Simulation summary

| Crystal | Case | Functional | Remark | Isotropic ¹⁷O hyperfine constant a_iso [MHz] | Principal ¹⁷O HFCC (smallest in magnitude) [MHz] | Principal value of A(¹⁷O) with the second-largest magnitude [MHz] | ¹⁷O HFC tensor principal value of greatest magnitude [MHz] |
|---|---|---|---|---|---|---|---|
| amorphous InGaZnO4 with a low mass density of 4.75 g cm⁻³ | O atom (neighbours Ga at 1.80 Å (which has 3 O), Zn at 1.89 Å (4 O), Zn at 1.96 Å (4 O); 2.88 Å from the defect) at an O vacancy holding one H (charge 0; as H on metal; the missing O was bonded to 1 Ga and 3 Zn; nearest metals Ga at 1.6 Å, Zn at 1.8 Å, Zn at 2.2 Å, Zn at 3.7 Å and Zn at 3.8 Å) | HSE06 on r²SCAN geometries | not checked against measurements; a learned potential made the glass; this form is never the stable one in HSE06 | -64.0 | -47.9 | -48.7 | -95.5 |